compound, symmetry, method, atomic volume [Å3/atom]
SnGeTe4, I-4, PBEsol+D3, 32.7